First-principles data

Within r2SCAN with HSE06 band edges, a chromium interstitial in zinc-blende ZnS in F4̄3m (under the most favourable growth conditions for the dopant, Δμ_Cr = -0.06 eV relative to the elemental phase) (remark: a lower state may be missing; the defect may not keep this charge in a larger cell; an unsure finite-size correction; not checked against measurements) is found to have a formation energy with Fermi level at valence band top (charge +4) of 0.11 eV.
Substitutional lithium on the aluminum site in ordered Ga₀.₇₅Al₀.₂₅P in P4̄3m (alloy with ordered site occupancies, growth conditions best suited to forming the defect, μ_Li − μ_Li(elemental) = -1.19 eV, μ_Al − μ_Al(elemental) = -1.38 eV) was studied in r2SCAN with HSE06 band edges (remark: an unsure finite-size correction; not checked against measurements), where its formation energy with Fermi level at valence band top (charge +4) equals 2.35 eV.
Interstitial K in MgAl2O4 spinel in Fd-3m (in the growth that favours it most, with chemical potentials relative to the elements of -0.03 eV for K) was studied in r2SCAN with HSE06 band edges + a hydrogenic model with r2SCAN's band mass (remark: a lower state may be missing; not checked against measurements), where its formation energy with Fermi level at valence band top (charge 0) equals 9.18 eV.
Substitutional copper on the titanium site in tetragonal BaTiO₃ (growth conditions chosen to minimise the dopant's formation energy, chemical potentials of -0.47 eV (Cu) and -8.88 eV (Ti) referenced to the elements) was studied in r2SCAN with HSE06 band edges (remark: the perfect host is probably unstable at 0 K; not converged with the cell's size; not checked against measurements), where its formation energy with Fermi level at valence band top (charge +1) equals 1.55 eV.
Substitutional potassium on the zirconium site in ZrO₂ in Pca2₁ (each chemical potential set to the energy per atom of the pure element) was studied in HSE06 (remark: a hybrid suits this metal reservoir poorly; not checked against measurements), where its formation energy with Fermi level at valence band top (charge +3) equals 9.39 eV and its formation energy with Fermi level at valence band top (charge +1) equals 11.17 eV.
Within r2SCAN+rVV10 with HSE06 band edges, a copper interstitial in rock-salt PbSe in Fm3̄m (under the most favourable growth conditions for the dopant, Δμ_Cu = 0 eV relative to the elemental phase) (remark: a lower state may be missing; not checked against measurements) is found to have a formation energy with Fermi level at valence band top (charge +1) of 0.51 eV and a formation energy with Fermi level in mid gap of 0.87 eV.
Within r2SCAN with HSE06 band edges, Co on Ti's site in Pb2ZrTiO6 in R3m (in the growth that favours it most, with chemical potentials relative to the elements of -1.77 eV for Co and -8.05 eV for Ti) (remark: not converged with the cell's size; not checked against measurements) is found to have a formation energy with Fermi level at valence band top (charge +4) of -0.33 eV.
An iron interstitial in 2H-MoSe₂ (under the most favourable growth conditions for the dopant, Δμ_Fe = 0 eV relative to the elemental phase) was studied in r2SCAN+rVV10 with HSE06 band edges (remark: a lower state may be missing; not checked against measurements), where its formation energy with Fermi level at valence band top (charge +2) equals 1.21 eV, its formation energy with Fermi level at valence band top (charge +1) equals 1.42 eV, its formation energy with Fermi level at valence band top (charge 0) equals 2.35 eV, its formation energy with Fermi level at valence band top (charge -1) equals 3.56 eV, its formation energy with Fermi level at valence band top (charge -2) equals 5.14 eV and its formation energy with Fermi level in mid gap equals 2.11 eV.
Within HSE06, Ir on Al's site in Al4Sb3As in P-43m (an ordered alloy, with the pure elements as reservoirs) (remark: a hybrid suits this metal reservoir poorly; not checked against measurements) is found to have a formation energy with Fermi level at valence band top (charge -1) of 3.15 eV.
Substitutional gold on the arsenic site in α-As₂Se₃ (Wyckoff site 4e with 3 Se neighbors at an average distance of 2.43 Å, chemical potentials set to those of the pure elements) was studied in HSE06 (remark: a lower state may be missing; not checked against measurements), where its formation energy with Fermi level at valence band top (charge 0) equals 1.51 eV.
Li on Hf's site in HfZrO4 in Cmmm (in the growth that favours it most, with chemical potentials relative to the elements of -2.77 eV for Li and -9.21 eV for Hf) was studied in r2SCAN with HSE06 band edges + a polaron self-interaction correction (remark: the host itself is unstable; the chemical potentials are unsure; not checked against measurements), where its formation energy with Fermi level at valence band top (charge -2) equals 7.28 eV.
Within r2SCAN with HSE06 band edges, Bi on Ga's site in Ga7AlAs8 in F-43m (an ordered alloy, on the 4a site with 4 As neighbours at a mean 2.46 Å, in the growth that favours it most, with chemical potentials relative to the elements of 0 eV for Bi and -0.85 eV for Ga) (remark: not checked against measurements) is found to have a formation energy with Fermi level at valence band top (charge +2) of 0.67 eV, a formation energy with Fermi level at valence band top (charge +1) of 0.96 eV, a formation energy with Fermi level at valence band top (charge 0) of 1.79 eV, a formation energy with Fermi level at valence band top (charge -1) of 3.89 eV and a formation energy with Fermi level in mid gap of 1.70 eV.
Within r2SCAN with HSE06 band edges, substitutional zinc on the indium site in ordered In₀.₂₅Al₀.₇₅As in P4̄3m (alloy with ordered site occupancies, growth conditions best suited to forming the defect, μ_Zn − μ_Zn(elemental) = -0.22 eV, μ_In − μ_In(elemental) = -0.56 eV) (remark: not checked against measurements) is found to have a formation energy with Fermi level at valence band top (charge -1) of 0.93 eV and a formation energy with Fermi level in mid gap of -0.14 eV.
Within r2SCAN with HSE06 band edges, substitutional sulfur on the oxygen site in alpha-quartz SiO₂ (growth conditions chosen to minimise the dopant's formation energy, chemical potentials of -1.14 eV (S) and -4.53 eV (O) referenced to the elements) (remark: the defect may not keep this charge in a larger cell; an unsure finite-size correction; not checked against measurements) is found to have a formation energy with Fermi level at valence band top (charge +3) of -1.16 eV.
Substitutional vanadium on the germanium site in ordered GeSe₀.₇₅S₀.₂₅ in P1̄ (ordered alloy, site 2i, 1 × S + 2 × Se at ⟨d⟩ = 2.53 Å, defect-favouring growth conditions, Δμ(V) = -2.26 eV and Δμ(Ge) = 0 eV vs. the elements) was studied in r2SCAN+rVV10 with HSE06 band edges (remark: not converged with the cell's size; not checked against measurements), where its formation energy with Fermi level at valence band top (charge +1) equals 1.34 eV.
A manganese interstitial in cuprite Cu₂O (each chemical potential set to the energy per atom of the pure element) was studied in HSE06 (remark: a lower state may be missing; a hybrid suits this metal reservoir poorly; not checked against measurements), where its formation energy with Fermi level at valence band top (charge +2) equals -0.35 eV.